DFT results

| Compound | Symmetry | Theory | Lowest optical phonon at the zone centre (negative if imaginary) [cm⁻¹] |
|---|---|---|---|
| Sn2Ca2SbP | P4mm | PET-MAD-S 1.6 (machine-learned potential) | 30.63 |